Computed values

HSE gives D03 Mg3Y a V/N of 24.4 Å³/atom. r²SCAN gives LaGe2NbO8 (space group No. 119) a computed bandgap of 2.84 eV. HSE predicts that La2GaAl2Ge (space group No. 187) ((0001) plane strained biaxially by +1%, remaining dimensions unchanged) has a lowest Γ-point phonon frequency excluding acoustic modes (imaginary reported as negative) of 36.62 1/cm. TM gives MgFeO4 (space group No. 30) (remark: doubtful: the gap is so narrow that the bands may be crossed or inverted) a computed bandgap of 0.04 eV.